Calculated properties

| Crystal | Symmetry | Theory | Result |
|---|---|---|---|
| Li2Ni3TiO8 | P2_12_12_1 | r2SCAN+U | Λ50 (r2SCAN+U phonon BTE, 300 K) 107.6 nm; r2SCAN+U BTE 4ph share of heat-carrying phonon scattering at T = 300 K 3.0 % |
| spinel Cu2GeO4 | I4_1/amd | r2SCAN+U | Λ50 (r2SCAN+U phonon BTE, 300 K) 69.6 nm; r2SCAN+U BTE 4ph share of heat-carrying phonon scattering at T = 300 K 11.3 % |
| beta-FeB4O7 | - | r2SCAN+U | Λ50 (r2SCAN+U phonon BTE, 300 K) 29.2 nm; r2SCAN+U BTE 4ph share of heat-carrying phonon scattering at T = 300 K 5.9 % |
| La3Mo2O10 | P1 | r2SCAN+U | Λ50 (r2SCAN+U phonon BTE, 300 K) 18.6 nm; r2SCAN+U BTE 4ph share of heat-carrying phonon scattering at T = 300 K 5.1 % |
| RbCrTiV2O8 | Cm | r2SCAN+U | Λ50 (r2SCAN+U phonon BTE, 300 K) 27.6 nm; r2SCAN+U BTE 4ph share of heat-carrying phonon scattering at T = 300 K 10.7 % |
| copper metagermanate | R-3 | r2SCAN+U | Λ50 (r2SCAN+U phonon BTE, 300 K) 39.6 nm; r2SCAN+U BTE 4ph share of heat-carrying phonon scattering at T = 300 K 28.3 % |
| Na2PbNiO4 | Pbcm | r2SCAN+U | Λ50 (r2SCAN+U phonon BTE, 300 K) 25.1 nm; r2SCAN+U BTE 4ph share of heat-carrying phonon scattering at T = 300 K 6.4 % |
| HfVO3 | Pnma | r2SCAN+U | Λ50 (r2SCAN+U phonon BTE, 300 K) 37.2 nm; r2SCAN+U BTE 4ph share of heat-carrying phonon scattering at T = 300 K 4.0 % |
| CaCuO2 | P4/mmm | r2SCAN+U | Λ50 (r2SCAN+U phonon BTE, 300 K) 9.6 nm; r2SCAN+U BTE 4ph share of heat-carrying phonon scattering at T = 300 K 15.0 %; relative increase in r²SCAN+U κph at T = 300 K with isotope scattering switched off 1.4 % |
| CdZn3Ni4Pd2Pt2O16 | C2 | r2SCAN+U | Λ50 (r2SCAN+U phonon BTE, 300 K) 236.8 nm; r2SCAN+U BTE 4ph share of heat-carrying phonon scattering at T = 300 K 3.5 %; proportion of r2SCAN+U κ_lat remaining with grain-boundary scattering in 50 nm grains at 300 K 26 % |
| Mg2VO3 | C2/m | r2SCAN+U | Λ50 (r2SCAN+U phonon BTE, 300 K) 51.0 nm; r2SCAN+U BTE 4ph share of heat-carrying phonon scattering at T = 300 K 5.3 % |
| monoclinic copper monoxide | C2/c | r2SCAN+U | Λ50 (r2SCAN+U phonon BTE, 300 K) 70.0 nm; r2SCAN+U BTE 4ph share of heat-carrying phonon scattering at T = 300 K 7.5 % |
| WSi2O6 | C2/c | r2SCAN+U | Λ50 (r2SCAN+U phonon BTE, 300 K) 17.2 nm; r2SCAN+U BTE 4ph share of heat-carrying phonon scattering at T = 300 K 14.0 % |
| Mg2FeSbO6 | R3 | r2SCAN+U | Λ50 (r2SCAN+U phonon BTE, 300 K) 69.4 nm; r2SCAN+U BTE 4ph share of heat-carrying phonon scattering at T = 300 K 3.0 % |
| Ca2ZnFeSi4O12 | C2 | r2SCAN+U | Λ50 (r2SCAN+U phonon BTE, 300 K) 14.8 nm; r2SCAN+U BTE 4ph share of heat-carrying phonon scattering at T = 300 K 7.6 % |
| Ta2V4O9 | P3c1 | r2SCAN+U | Λ50 (r2SCAN+U phonon BTE, 300 K) 121.8 nm; r2SCAN+U BTE 4ph share of heat-carrying phonon scattering at T = 300 K 2.8 %; proportion of r2SCAN+U κ_lat remaining with grain-boundary scattering in 50 nm grains at 300 K 35 % |
| nickel(II) stannate | R-3 | r2SCAN+U | Λ50 (r2SCAN+U phonon BTE, 300 K) 108.3 nm; r2SCAN+U BTE 4ph share of heat-carrying phonon scattering at T = 300 K 3.0 % |
| Hf2MoO6 | P-1 | r2SCAN+U | Λ50 (r2SCAN+U phonon BTE, 300 K) 73.7 nm; r2SCAN+U BTE 4ph share of heat-carrying phonon scattering at T = 300 K 2.4 % |
| perovskite cupric selenite | - | r2SCAN+U | Λ50 (r2SCAN+U phonon BTE, 300 K) 21.9 nm; r2SCAN+U BTE 4ph share of heat-carrying phonon scattering at T = 300 K 8.0 % |
| SrCu2O3 | Cmmm | r2SCAN+U | Λ50 (r2SCAN+U phonon BTE, 300 K) 18.9 nm; r2SCAN+U BTE 4ph share of heat-carrying phonon scattering at T = 300 K 6.3 % |
| Y2Cu2O5 | Pnma | r2SCAN+U | Λ50 (r2SCAN+U phonon BTE, 300 K) 76.4 nm; r2SCAN+U BTE 4ph share of heat-carrying phonon scattering at T = 300 K 5.0 % |
| Mg30NiCrO32 | P4/mmm | r2SCAN+U | Λ50 (r2SCAN+U phonon BTE, 300 K) 436.4 nm; r2SCAN+U BTE 4ph share of heat-carrying phonon scattering at T = 300 K 3.2 %; relative increase in r²SCAN+U κph at T = 300 K with isotope scattering switched off 3.1 % |
| Rb4Cu2HgO4 | Pmna | r2SCAN+U | Λ50 (r2SCAN+U phonon BTE, 300 K) 5.9 nm; r2SCAN+U BTE 4ph share of heat-carrying phonon scattering at T = 300 K 19.0 % |
| GdMo5O8 | P2_1/c | r2SCAN+U | Λ50 (r2SCAN+U phonon BTE, 300 K) 40.4 nm; r2SCAN+U BTE 4ph share of heat-carrying phonon scattering at T = 300 K 5.0 % |
| WMoO4 | Cmmm | r2SCAN+U | Λ50 (r2SCAN+U phonon BTE, 300 K) 71.3 nm; r2SCAN+U BTE 4ph share of heat-carrying phonon scattering at T = 300 K 3.3 % |
| mullite-type Bi2Fe4O9 | - | r2SCAN+U | Λ50 (r2SCAN+U phonon BTE, 300 K) 67.3 nm; r2SCAN+U BTE 4ph share of heat-carrying phonon scattering at T = 300 K 13.0 % |
| ferric antimonate | P2_1/c | r2SCAN+U | Λ50 (r2SCAN+U phonon BTE, 300 K) 55.1 nm; r2SCAN+U BTE 4ph share of heat-carrying phonon scattering at T = 300 K 3.6 % |
| Ba2Ca3Cu4HgO10 | P4/mmm | r2SCAN+U | Λ50 (r2SCAN+U phonon BTE, 300 K) 6.4 nm; r2SCAN+U BTE 4ph share of heat-carrying phonon scattering at T = 300 K 11.0 % |
| NiPtO3 | C2/m | r2SCAN+U | Λ50 (r2SCAN+U phonon BTE, 300 K) 40.9 nm; r2SCAN+U BTE 4ph share of heat-carrying phonon scattering at T = 300 K 7.8 % |
| CaVO2 | R-3m | r2SCAN+U | Λ50 (r2SCAN+U phonon BTE, 300 K) 50.5 nm; r2SCAN+U BTE 4ph share of heat-carrying phonon scattering at T = 300 K 5.3 % |
| CuMoO4-III | P-1 | r2SCAN+U | Λ50 (r2SCAN+U phonon BTE, 300 K) 23.1 nm; r2SCAN+U BTE 4ph share of heat-carrying phonon scattering at T = 300 K 15.1 % |
| double perovskite Ba2MnWO6 | Fm-3m | r2SCAN+U | Λ50 (r2SCAN+U phonon BTE, 300 K) 11.9 nm; r2SCAN+U BTE 4ph share of heat-carrying phonon scattering at T = 300 K 13.8 % |